Simulation summary

## ordered Ge$_{0.5}$Si$_{3.5}$C in R3m, No. 160, pressure: 4 GPa
MACE-MPA-0 (machine-learned potential) results
remark: without LO-TO splitting
top optical phonon: 660 cm⁻¹

## CaSnS$_{2}$ in P4/mmm, No. 123, in the CaSnSe$_{2}$ lattice
DFT (PBEsol) results
remark: without LO-TO splitting
top optical phonon: 167 cm⁻¹

## BaCaF2 in R-3m, +1.6% uniaxial strain along [11-20], other dimensions held
DFT (r2SCAN) results
remark: without LO-TO splitting
top optical phonon: 308 cm⁻¹

## AgBa$_{2}$ReO$_{6}$ in Fm$\bar{3}$m, No. 225
MACE-MPA-0+D3(BJ) (machine-learned potential) results
remark: without LO-TO splitting
top optical phonon: 761 cm⁻¹

## GaAl$_{2}$As$_{3}$ in I$\bar{4}$m2, No. 119, pressure: 1 GPa
DFT (PBEsol) results
remark: without LO-TO splitting
top optical phonon: 388 cm⁻¹

## WNi3Zn2 in P4/mmm
PET-OMat-S (machine-learned potential) results
remark: without LO-TO splitting
top optical phonon: 247 cm⁻¹

## HfGe2 in Cmcm, +1.5% biaxial strain in the (001) plane, other dimensions held
PET-MAD-S 1.6 (machine-learned potential) results
remark: without LO-TO splitting
top optical phonon: 232 cm⁻¹

## CdSnGe$_{2}$O$_{6}$ in R3, No. 146
r2SCAN+rVV10 results
remark: without LO-TO splitting
top optical phonon: 724 cm⁻¹